Formula, Case, Method, Remark, ΔE_ads for the molecularly adsorbed state (negative = stable) [eV]
amorphous SiO2 with 4.1 OH per nm², "tetrakis(dimethylamido)hafnium adsorbed on a full inhibitor layer of benzotriazole (bound by benzotriazole + OH* → C6H4N3* + H2O; 2.1 per nm²), 1.45 nm² cell", rev-vdW-DF2//r2SCAN+rVV10, not checked against measurements; one patch of a glass that a learned potential made; the slab has a lower form, -0.78
bare (0001) face of ruthenium, "(1-ethyl-1,4-cyclohexadiene)(ethylbenzene)ruthenium adsorbed, 1.01 nm² cell", rev-vdW-DF2//r2SCAN+rVV10, this method missed its lab check on desorption; crowded by its periodic images; the adsorbed molecule has a nearly broken bond, -2.82